DFT results

According to HSE06-D3(BJ)//r²SCAN+rVV10, NH3 adsorbed on a full inhibitor layer of acetic acid (bound by AcOH + OH* → C2H3O2* + H2O; 3.4 per nm²) on amorphous SiO2 with 4.1 OH per nm² (1.45 nm² cell) (remark: r2SCAN+rVV10 missed its lab check on layers' densities and losses; one patch of a glass that a learned potential made; the slab has a lower form) has an adsorption energy for molecular (undissociated) adsorption, negative if favourable of -0.50 eV.